DFT results

ScNbRuRh(110) slab [F-43m], 13.4 Å slab by r2SCAN -> WF 4.26 eV
Au3Sn4, (100)-cut slab, ~8 Å thick, indexed on the ordered crystal's axes, outermost Sn replaced by In by r2SCAN -> WF 4.21 eV